compound, symmetry, system, theory, remark, result
diamond cubic Si, Fd-3m, "Al on Si's site next to a vacancy of Si, charge 0, spin 1/2, about C2h symmetry, nucleus: Si with 4 Si at 2.36 to 2.39 Å, 4.0 Å from the atom with the most spin, mean of 2 alike", PBEsol on HSE06 geometries, sensitive to the k-mesh, net spin on the atom (in its Voronoi cell) 0.011 electrons
wurtzite AlN, P6_3mc, "point defect C_{i}, charge +1, spin 1/2, about Cs symmetry, nucleus: C with 1 N at 1.24 Å and 2 Al at 1.95 to 1.96 Å, part of the defect, 1.24 Å from the atom with the most spin", r2SCAN on HSE06 geometries, -, net spin on the atom (in its Voronoi cell) 0.265 electrons
indium gallium zinc oxide (InGaZnO4), P2/m, "O_{i}-Si_{Ga}, Ga and Zn ordered in rows, charge 0, spin 1/2, about C1 symmetry, nucleus: Si with 5 O at 1.70 to 1.74 Å, part of the defect, 1.7 Å from the atom with the most spin", r2SCAN on HSE06 geometries, this charge is never the stable one, net spin on the atom (in its Voronoi cell) -0.012 electrons
monoclinic HfO2, -, "point defect B_{i}, charge +2, spin 1/2, about C1 symmetry, nucleus: B with 3 O at 1.44 to 1.48 Å and 3 Hf at 2.60 to 2.71 Å, part of the defect and with the most spin", r2SCAN on HSE06 geometries, this charge is never the stable one, net spin on the atom (in its Voronoi cell) 0.499 electrons
3C-SiC, F-43m, "vacancy of Si next to interstitial H, 3C polytype, charge -1, spin 1, about C3v symmetry, nucleus: C with 4 Si at 1.87 to 1.91 Å, 2.97 Å from the atom with the most spin, mean of 3 alike", r2SCAN on HSE06 geometries, -, net spin on the atom (in its Voronoi cell) 0.025 electrons
HfSiO4, I4_1/amd, "point defect P_{Si}, charge 0, spin 1/2, about C2 symmetry, nucleus: Si with 4 O at 1.62 to 1.63 Å, 5.5 Å from the atom with the most spin, mean of 2 alike", PBEsol on HSE06 geometries, this charge is never the stable one, net spin on the atom (in its Voronoi cell) 0.001 electrons
cubic In2O3, -, "O_{i}-Si_{In}, charge 0, spin 1/2, on the In site with 6 O at a mean 2.19 Å, about C1 symmetry, nucleus: Si with 4 O at 1.62 to 1.68 Å, part of the defect, 3.49 Å from the atom with the most spin", DD-PBE0 on HSE06 geometries, this charge is never the stable one, net spin on the atom (in its Voronoi cell) 0.008 electrons
β-Si3N4, -, "V_{N}-Si_{N}, charge -3, spin 1/2, on the N site with 3 Si at a mean 1.74 Å and the N site with 3 Si at a mean 1.74 Å, about C1 symmetry, nucleus: Si with 2 N at 1.79 to 1.83 Å and 2 Si at 2.18 to 2.34 Å, 2.34 Å from the atom with the most spin", DD-PBE0 on HSE06 geometries, -, net spin on the atom (in its Voronoi cell) 0.183 electrons
rutile SnO2, P4_2/mnm, "H_{i}-V_{Sn}, charge -2, spin 1/2, about C1 symmetry, nucleus: Sn with 6 O at 2.06 to 2.08 Å, 3.58 Å from the atom with the most spin", DD-PBE0 on HSE06 geometries, -, net spin on the atom (in its Voronoi cell) -0.001 electrons
alpha-Al2O3, R-3c, "interstitial W, charge +1, spin 1/2, about Ci symmetry, nucleus: Al with 6 O at 1.83 to 2.01 Å, 2.86 Å from the atom with the most spin, mean of 2 alike", r2SCAN on HSE06 geometries, -, net spin on the atom (in its Voronoi cell) 0.004 electrons
Si2N2O, Cmc2_1, "H_{i}-P_{Si}, charge +1, spin 1/2, about C1 symmetry, nucleus: P with 1 O at 1.55 Å and 3 N at 1.64 Å, part of the defect, 3.09 Å from the atom with the most spin", r2SCAN on HSE06 geometries, this charge is never the stable one, net spin on the atom (in its Voronoi cell) 0.001 electrons
beta-Ga2O3, C2/m, "Cu on Ga's site, charge +1, spin 3/2, on the Ga site with 6 O at a mean 2.00 Å, about Cs symmetry, nucleus: Cu with 6 O at 1.94 to 2.03 Å, part of the defect and with the most spin", HSE06, -, net spin on the atom (in its Voronoi cell) 1.083 electrons; net s spin on the atom (in its PAW sphere) -0.009 electrons; net p spin on the atom (in its PAW sphere) -0.012 electrons; net d spin on the atom (in its PAW sphere) 1.111 electrons